Calculated properties

Mg$_{2}$GaAl$_{3}$O$_{8}$ in R3m, No. 160, -2.4% (10$\bar{1}$0) biaxial strain | GW (G0W0 from r2SCAN) | calculated E$_{g}$^dir: 6.935 eV